First-principles data

1. gas-phase ion-pair formation e⁻ + GeH2(NMe2) → GeH(NMe2)⁺ + H⁻ + e⁻: CCSD(T)//ωB97X-D3(BJ) (remark: not checked against measurements) thermodynamic threshold energy at 0 K 9.26 eV
2. W_5 on clean GaN(10-10), no reaction with the surface: rev-vdW-DF2 (remark: the same calculation in r2SCAN+rVV10 missed its lab check; a larger cell may hold a lower, longer shape; rests on an intact structure that is metastable against reacting with the surface) energy of the heaped or upright form less the flat-lying form 0.70 eV
3. 3C-SiC (space group F-43m), H_i center, q = -1, without phonon-carrier scattering: PBEsol (partly with r²SCAN force constants) + T-matrix and Boltzmann transport (remark: the same calculation in r2SCAN missed its lab check on dopants that give free carriers; the defect's scattering is probably a little low; may not be converged in the phonon mesh) n_defect for a 10% reduction in κL at 300 K 1.4e+19 cm⁻³, n_defect for a 50% reduction in κL at 300 K 3.2e+20 cm⁻³
4. IrO(acac) on Ir(211), acac: acetylacetonate: optB88-vdW//rev-vdW-DF2 (remark: the same calculation in rev-vdW-DF2 missed its lab check) formation energy relative to Ir(s), CH4(g), H2O(g) and H2(g) 3.87 eV
5. gas-phase dissociative electron attachment e⁻ + GaMe2(OH) → GaMe2⁻ + OH: PBE0-D3(BJ)//ωB97X-D3(BJ) (remark: not checked against measurements) thermodynamic threshold energy at 0 K 3.63 eV
6. 180°-twisted (antiparallel) HfSe2 bilayer whose stacking slides from AbC AcB to AbC BaC, εxx = εyy = +4%, atomic planes listed from the bottom, A/B/C for anions and a/b/c for cations: rev-vdW-DF2 (remark: the same calculation in r2SCAN+rVV10 missed its lab check; sensitive to the choice of valence shells) width of a shear domain wall in the Frenkel–Kontorova model 4.29 nm
7. alpha-As2Te3 (space group C2/m), Sb_Te center, 4i Wyckoff site, 3 As neighbours, mean distance 2.82 Å, chemical potentials set to the elemental phases: r²SCAN+rVV10 with HSE06 band edges (remark: not checked against measurements) defect formation enthalpy with the Fermi energy at midgap 0.47 eV, thermodynamically stable charge state at EF = E_VBM + Eg/2 -1 e
8. orthorhombic TiSi2 (space group Cmcm), Va_Ti center: RPBE + transition-state theory with r²SCAN vibrations (remark: the same calculation in r2SCAN missed its lab check on diffusion in compounds; a lower path may exist) log₁₀ of the defect's own diffusivity parallel to a (cm²/s, not multiplied by defect concentration) at 300 °C -31.9
9. orthorhombic SrPb (space group Cmcm), r2SCAN-optimized geometry with lattice parameters c < a < b: HSE06 + Boltzmann transport with a constant mean free path (remark: not checked against measurements) orbital contribution to the transverse MR ratio (3-axis avg., B·λ = 100 T·nm) 1.2 %, orbital contribution to the transverse MR ratio (3-axis avg., B·λ = 1000 T·nm) 39 %, longitudinal orbital MR (three-axis average, field × mean free path = 100 T nm) 0.63 %, longitudinal orbital MR (three-axis average, field × mean free path = 1000 T nm) 9.2 %
10. Al on Hf's site in a stack of monoclinic HfO2(010) between TiN(001) electrodes, 10.7 Å from the electrode's outer plane at interface 1, in the monoclinic HfO2, at a site bonded to 7 O, 9.4×10¹³ per cm²: HSE06 (remark: one site in one model) charge state q(EF = EF,electrode) -1 e, number of electrons transferred from the defect to the electrode (Bader) -0.48, closest-neighbor bond length of the Al atom, to O 1.84 angstrom, Bader charge of the Al atom 2.59 e
11. dehydrated amorphous SiO2 surface exposing strained silicon atoms and bearing 1.4 free OH groups per square nanometer, C atom (in C8H11O2Si; bonded to 3 H and O; one of 2 alike) of reacted SiPh(OMe)3 (split into C8H11O2Si (on O) and CH3O (on Si)), adsorbed at a surface density of 0.69 × 10¹⁴ per cm²: r²SCAN ΔSCF on r²SCAN+rVV10 geometries (remark: its lab check passed, but had no case like this; one small patch, and a learned potential made the glass; the surface is metastable, as it has a lower form; other products may be lower) C 1s BE (vs. E_vac of the adsorbate-free surface, one-point calibration to experiment) 291.32 eV
12. (2×1)-reconstructed Si(100) with each dimer capped by one OH and one H (OH groups all on the same side of the row), MoO2Cl2 adsorbed on a full inhibitor layer of (dimethylamino)trimethylsilane (bound by SiMe3(NMe2) + H* → SiC3H9* + C2H7N; 3.4 per nm²), in-plane cell area 1.18 nm²: optB88-vdW//r²SCAN+rVV10 (remark: not checked against measurements) E_ads of the molecule (negative = bound) -0.44 eV
13. gas-phase pre-insertion complex of ZrCl4 and SiCl2 leading to Zr(SiCl3)Cl3, S = 0: ωB97X-D3(BJ) entropy relative to the separated reactants at 298 K and 1 bar -177.4 J/(mol K), Zr···Cl separation in the additional bonding contact between the reactants 2.68 angstrom, Mayer bond order (MBO) of the additional Zr–Cl bond linking the reactants 0.42, net charge of the first reactant fragment from Hirshfeld population analysis -0.11 e
14. a-InGaZnO4 model prepared by cooling at 270 K/ps, O atom (bonded to 1 In, 2 Ga and 1 Zn; 3.08 Å from the defect) at an O vacancy (charge 0; the missing O was bonded to 2 In and 1 Ga; nearest metals Ga at 1.6 Å, In at 1.7 Å, In at 2.5 Å, In at 3.5 Å and In at 3.5 Å): r²SCAN (remark: not checked against measurements; a learned potential made the glass; with the core hole its sign may differ) initial-state chemical shift of the O 1s binding energy from its mean in the defect-free film 0.38 eV, O 1s BE shift (initial state only, same atom, defective minus pristine) -0.20 eV
15. cubic Pt (space group Fm-3m), cleavage through a sheet of Si on Pt sites in the (111) plane, Si areal density 3.72 nm⁻², i.e. 1 per 4 in-plane primitive cells, uncharged cell, interlayer spacing 2.27 Å at the cut: RPBE on rescaled r²SCAN geometries (remark: not checked against measurements) Griffith work of fracture after relaxation (both fracture surfaces together) 2.26 J m-2
16. the reaction cyclo[C(CH2CH3)(SiI)CHCHCHCH]* → cyclo[C(CH2CH3)(Si)CHCHCHCH]* + I* on Ni/Si-terminated NiSi(111): harmonic transition-state theory on RPBE//rev-vdW-DF2 (remark: the saddle has no imaginary mode on a rigid slab; the surface itself rearranges; the barrier may be too low, as DFT didn't follow the whole path) log₁₀ of the forward rate constant kf (s⁻¹) at 200 °C 11.7, log₁₀ of the forward rate constant kf (s⁻¹) at 300 °C 12.0, log₁₀ of the forward rate constant kf (s⁻¹) at 400 °C 12.3, log10 of the reverse rate constant in s⁻¹ at 300 °C, per site at unit coverages 5.3
17. amorphous In-Ga-Zn oxide (In:Ga:Zn = 1:1:2), O atom (bonded to 2 In and 2 Zn; 3.64 Å from the defect) at an O vacancy holding one H (charge +1; as H on metal; the missing O was bonded to 1 In and 3 Zn; nearest metals Zn at 1.8 Å, In at 2.1 Å, Zn at 2.3 Å, Zn at 2.5 Å and Zn at 3.6 Å): HSE06 on r²SCAN geometries (remark: such values missed their lab check; a learned potential made the glass) ¹⁷O NMR quadrupolar coupling parameter C_Q -3.58 MHz
18. clean Rh(111), N atom (bonded to 2 N, and to Rh of the surface) of intact adsorbed benzotriazole, adsorbed at a surface density of 1.01 × 10¹⁴ per cm²: r²SCAN+rVV10 lower end of the N–N bond-length range 1.38 angstrom, maximum bond distance r_max(N–N) 1.50 angstrom, nitrogen–rhodium bond distance to the surface 2.05 angstrom, height z (z = 0 at the top heavy atom of the adsorbate-free surface) 2.0 angstrom
19. missing O atom near the interface of amorphous HfO2 with amorphous SiO2, 2.0 Å into the amorphous HfO2 from interface 1, total charge 0, reaction: among the atoms of the O vacancy + H2, a step that breaks Hf-H, Hf-O, Hf-H, Hf-O, Hf-O and Hf-H and forms Hf-O, Hf-H, Hf-O, Hf-O, Hf-O, Hf-O, Hf-H, Hf-H and O-Si: HISS (remark: one path at one site in one model; may include a change elsewhere in the stack; the start differs between HSE06 and r2SCAN; not checked against measurements) reaction energy (negative = exothermic) -0.26 eV
20. one He atom on free-standing monolayer h-BN with a six-atom hole (one ring) whose 6 rim atoms each carry one H, saddle-point configuration for penetration: r²SCAN+rVV10 energy penalty for distortion of the host sheet 0.16 eV, total magnetic moment 0.00 μ_B
21. cyclo[C(CH2CH2)CH(O)CHCHCHCH](ads) on Ru(10-11): r²SCAN+rVV10//rev-vdW-DF2 (remark: the same calculation in rev-vdW-DF2 missed its lab check) energy of formation from CH4(g), H2O(g) and H2(g) 6.20 eV
22. beta-Si3N4 (0001) (clean surface), surface Si atom (bonded to 3 N, and to P of the adsorbate; 0.3 Å below the adsorbate-free surface's top heavy atom) beside intact adsorbed PH3, adsorbed at a surface density of 0.67 × 10¹⁴ per cm²: PBEsol ΔSCF on r²SCAN+rVV10 geometries (remark: its lab check passed, but had no case like this; the surface is metastable, as it has a lower form; at best metastable, as a reacted form is lower) Si 2p3/2 BE (vs. E_vac of the adsorbate-free surface, one-point calibration to experiment) 106.69 eV, XPS chemical shift of Si 2p3/2 from the substrate component -0.04 eV
23. amorphous In-Ga-Zn-O (In:Ga:Zn = 3:2:1), In atom (neighbours O at 2.06, 2.08, 2.18 and 2.36 Å; H at 1.73 Å; nearest metal Zn at 2.93 Å; 1.73 Å from the defect) at an O vacancy holding two H (charge 0; as two H on metals; the missing O was bonded to 2 In and 1 Zn; nearest metals In at 2.0 Å, Zn at 2.3 Å, In at 2.4 Å, Ga at 2.8 Å and Ga at 3.4 Å): LAK on r²SCAN geometries (remark: such values missed their lab check, which had only other elements; a learned potential made the glass) ¹¹⁵In NMR quadrupolar coupling parameter C_Q -438 MHz, electric field gradient asymmetry parameter 0.64
24. L10 MgIn, after r2SCAN structural relaxation: r²SCAN ballistic-limit conductance per cross-sectional area, current crossing the (001) plane 0.848 ×10¹⁵ S/m², ballistic-limit conductance per cross-sectional area, current crossing the (100) plane 0.903 ×10¹⁵ S/m², ballistic-limit conductance per cross-sectional area, current crossing the (110) plane 0.991 ×10¹⁵ S/m², ballistic-limit conductance per cross-sectional area, current crossing the (101) plane 0.892 ×10¹⁵ S/m², ballistic-limit conductance per cross-sectional area, current crossing the (111) plane 0.980 ×10¹⁵ S/m²